First-principles data

## Ti5Sn3O [P63/mcm]
DFT (r2SCAN) results
formation energy: -0.92 eV per atom

## Hg₂SrF₄ [R3̄m]
DFT (r2SCAN) results
density: 7.15 g/cm³
energy above competing phases: 57 meV/atom
cohesive energy: 3.43 eV/atom